Computed values

formula, space group, case, method, remark, result
CoMoRuW, "Pmm2, #25", -, SevenNet-l3i5 (machine-learned potential), without LO-TO splitting, top optical phonon 216 cm⁻¹
Hf2Se7TeZr2, "Cm, #8", under uniaxial strain of -1% in the [001] direction, HSE12s, -, computed smallest direct gap 0.390 eV
In2SSe2, R3m, -, r2SCAN+D3(BJ), -, hole mass (harmonic mean over directions) 0.709 m_e
N6TaTiZr4, "Amm2, #38", -, PET-MAD-S 1.6 (machine-learned potential), -, volume 11.4 Å³ per atom
C6Si3Ta2W, "P3m1, #156", -, vdW-DF3-opt1, -, energy of formation 0.00 eV per atom
HfIn2O7Si, "Cm, #8", under uniaxial strain of +1.6% in the [001] direction, HSE06, -, "computed smallest direct gap 4.487 eV; energy relative to the unstrained cell 1.072 meV/atom; uniaxial stress, positive in tension 1.751 GPa"
Al5Ni4Rh, "P3m1, #156", at 2 GPa, HSE06, -, volume 12.8 Å³ per atom
AlFe7, "I4/mmm, #139", -, r²SCAN, doubtful, energy of formation -0.10 eV per atom